## (001)-oriented monoclinic HfO$_2$ between (001)-oriented TaC electrodes, Ta atom (bonded to 5 C at 2.14 to 2.33 Å; 2.2 Å from the defect's centre; in the electrode's outer plane) at an O vacancy (2.1 Å into the monoclinic HfO2(001) from the electrode's outer plane) in a stack
PBEsol ΔSCF on r2SCAN geometries results
remark: atoms' shifts narrowly missed their lab check; one small model of the interface; the stack has a lower, rebuilt form; atoms move off their sites
ΔBE (Ta 4f, Fermi-referenced solid minus vacuum-referenced TaF$_5$ gas): -11.76 eV
Ta 4f core-electron binding energy (CEBE) minus its mean inside the electrode without the defect: -0.16 eV
initial-state component of the Ta 4f binding-energy shift, referenced to the average peak position inside the electrode in the defect-free structure: -0.17 eV
screening contribution to the Ta 4f binding-energy shift, referenced to the average inside the electrode of the defect-free stack: 0.01 eV